Calculated properties

wurtzite AlN (P6₃mc), Ge–Zr complex (Ge_Al–Zr_Al), charge -1, spin 1/2, about Cs symmetry, nucleus: Ge with 3 N at 1.98 to 2.00 Å and 1 Zr at 2.60 Å, part of the defect, 2.6 Å from the atom with the most spin | PBEsol on HSE06 geometries | ⁷³Ge quadrupolar coupling constant 57.4 MHz | Voronoi spin population of the atom 0.133 electrons
tetragonal GeO₂, Cd substitutional on Ge (Cd_Ge), charge 0, spin 1, about D2h symmetry, nucleus: Ge with 6 O at 1.87 to 1.89 Å, 3.46 Å from the atom with the most spin, mean of 4 alike | hybrid DFT (HSE06) | ⁷³Ge quadrupolar coupling constant 14.0 MHz | η 0.05 | Voronoi spin population of the atom -0.002 electrons | l = 0 projected spin population in the atom's PAW sphere -0.002 electrons | net p-electron spin within the atom's projector augmented-wave sphere -0.002 electrons | d-projected spin magnetization within the atom's PAW sphere 0.001 electrons